Computed values

transition-state theory on HSE06-D3(BJ)//r2SCAN+rVV10 predicts that the etch step (*O)SiF3 + HF(g) + NH3(g) → *OH + NH3(g) + SiF4(g) (HF breaking the last Si-O back bond, with NH3 as the proton's relay; once the site has reacted with 2 HF) on (10-10) face of α-quartz SiO2 carrying 7.6 vicinal silanol groups per nm² (1.31 nm² supercell) (remark: r2SCAN+rVV10 missed its lab check on barriers; a higher saddle may lie on the way; a proton is already shared or passed in the adsorbed state; the products lie above the transition state) has a decadic logarithm of the barrier-crossing rate constant in s⁻¹ from the adsorbed state at 25 °C of -12.5, a decadic logarithm of the barrier-crossing rate constant in s⁻¹ from the adsorbed state at 250 °C of -1.7 and a decadic logarithm of the barrier-crossing rate constant in s⁻¹ from the adsorbed state at 600 °C of 4.1.